Calculated properties

Calculations on Fe$_4$CoNi$_{15}$ intermetallic [P4/mmm] (at 3 GPa) with hybrid DFT (HSE06) yield a near-Fermi-level density of states (DOS, window half-width ≈ 0.4 eV) of 0.216 states/eV per atom, a near-E$_F$ spin polarization of -6.37 % and a highest spin magnetic moment among all atomic sites of 3.534 Bohr magnetons.

With vdW-DF-cx, we obtain for Pb3CdS2Se2 [R3m] (-2.25% biaxial strain in the (11-20) plane) (remark: doubtful) an electron band mass of 0.16 m_e.

Calculations on Hf$_2$Te$_3$SCl$_4$ [Cm] with r2SCAN+D3(BJ) yield a calculated bandgap energy of 0.80 eV.

Calculations on the niobium molybdenum nitride NbMoN$_2$ [P$\bar{6}$m2] with DFT (PBEsol) yield a near-Fermi-level density of states (DOS, window half-width ≈ 0.2 eV) of 0.439 states/eV per atom, an average band velocity magnitude at E$_F$ of 4.989 10⁵ m/s, a polycrystalline shear modulus in the Voigt-Reuss-Hill approximation of 201.0 GPa, a Young's modulus E in the Hill approximation of 507.6 GPa, a C$_{11}$ of 616.6 GPa and a C$_{12}$ of 187.2 GPa.

With PET-MAD-S 1.6 (machine-learned potential), we obtain for Sn$_4$Si$_7$C [P3m1] a compression modulus of 69 GPa.

With hybrid DFT (HSE06), we obtain for Rb$_2$SnPo$_2$ [Ibam] a calculated bandgap energy of 1.25 eV.

With rSCAN, we obtain for a two-dimensional structure of Hf$_3$S$_4$SeTe an electron affinity χ of 4.98 eV.

With PBEsol+D3, we obtain for PN2F5 [P1] (remark: doubtful: it includes the strain energy of another functional's geometry) an enthalpy of formation of -1.95 eV per atom.

With DFT (r2SCAN), we obtain for the strontium lanthanum iron oxide Sr$_2$LaFe$_3$O$_9$ [P$\bar{3}$m1] (-1% biaxial strain in the (0001) plane) a strain perpendicular to the (0001) plane of 0.562 %.

With PET-OMat-S (machine-learned potential), we obtain for the chromium cobalt boride Cr$_2$CoB$_2$ [Immm] a cell volume per atom of 8.8 Å³ per atom.

Calculations on the hafnium vanadium sulfide Hf$_3$VS$_8$ [R$\bar{3}$m] with rev-vdW-DF2 (remark: doubtful) yield a near-Fermi-level density of states (DOS, window half-width ≈ 0.4 eV) of 0.333 states/eV per atom and a highest spin magnetic moment among all atomic sites of 1.011 Bohr magnetons.

With DFT (r2SCAN), we obtain for AgCuPS$_4$ [I$\bar{4}$] (+1.5% biaxial strain in the (001) plane) a strain perpendicular to the (001) plane of -2.307 %.

With DFT (PBEsol), we obtain for Zr$_5$Tl intermetallic [Cmmm] a near-Fermi-level density of states (DOS, window half-width ≈ 0.2 eV) of 1.140 states/eV per atom.

Calculations on Cu2ZnSiS4 [Pc] (-3% biaxial strain in the (001) plane) with DFT (PBEsol) yield a hole effective mass m$_h$* harmonically averaged over directions of 0.761 m_e, an energy difference ΔE with respect to the unstrained lattice of 16.16 meV/atom and a half-trace of the in-plane stress tensor (compression negative) of -4.782 GPa.

With hybrid DFT (HSE06), we obtain for Mg2La3LuO8 [Amm2] a calculated minimum direct band gap of 4.230 eV.

With DFT (r2SCAN), we obtain for the scandium indium gallium nitride Sc$_2$InGaN$_4$ [Ima2] an energy relative to the Amm2 ordering of -14.29 meV/atom.

Calculations on ordered Hf$_{2.5}$Zr$_{0.5}$Rh$_2$ [P4/mmm] with PET-OMat-S (machine-learned potential) yield a cell volume per atom of 18.4 Å³ per atom.

With OFR2, we obtain for the scandium tin antimonide Sc$_2$SnSb [Cmcm] a near-Fermi-level density of states (DOS, window half-width ≈ 0.2 eV) of 0.384 states/eV per atom.

With HSEsol, we obtain for HfMn$_2$Zn$_3$ intermetallic [P4/mmm] (on the lattice of HfTi2Zn3) a near-Fermi-level density of states (DOS, window half-width ≈ 0.2 eV) of 0.369 states/eV per atom, a near-E$_F$ spin polarization of -4.58 % and a highest spin magnetic moment among all atomic sites of 4.261 Bohr magnetons.

Calculations on SrIrNi intermetallic [Imma] with hybrid DFT (HSE06) yield a Debye temperature from elastic wave velocities of 277.4 K.

Calculations on TaFe$_6$Ga intermetallic [P4/mmm] (+3% uniaxial strain along [001]) with DFT (PBEsol) yield a near-Fermi-level density of states (DOS, window half-width ≈ 0.2 eV) of 0.669 states/eV per atom, a near-E$_F$ spin polarization of -47.77 %, a highest spin magnetic moment among all atomic sites of 2.129 Bohr magnetons, an energy difference ΔE with respect to the unstrained lattice of 4.262 meV/atom and a uniaxial stress σ (positive in tension) of 4.436 GPa.

With r2SCAN+D3(BJ), we obtain for the molybdenum sulfide MoS$_2$ [R$\bar{3}$m] (on the lattice of NbS2) a near-Fermi-level density of states (DOS, window half-width ≈ 0.2 eV) of 0.428 states/eV per atom, an average band velocity magnitude at E$_F$ of 3.206 10⁵ m/s, a polycrystalline shear modulus in the Voigt-Reuss-Hill approximation of 27.11 GPa, a Young's modulus E in the Hill approximation of 62.13 GPa, a C$_{11}$ of 132.4 GPa and a C$_{12}$ of 0.86 GPa. As measured, unstrained MoS2 (phase not stated) has a Young's modulus of 270 GPa (2D material).

Calculations on rhombohedral Al$_4$C$_3$ (+3.6% shear strain between [1-100] and [11-20]) with hybrid DFT (HSE06) yield a ⟨d$_{NN}$⟩ of 1.953 Å, a minimum first-shell coordination distance d$_{min}$ of Al of 1.913 Å and a distance from Al to its farthest first-shell neighbor of 2.206 Å.

Calculations on ordered W$_{1.5}$Mo$_{1.5}$Ni [P4mm] (+1.5% shear strain between [001] and [110]) with r2SCAN+rVV10 yield a near-Fermi-level density of states (DOS, window half-width ≈ 0.2 eV) of 0.758 states/eV per atom, an energy difference ΔE with respect to the unstrained lattice of 1.515 meV/atom and a stress in shear of 2.272 GPa.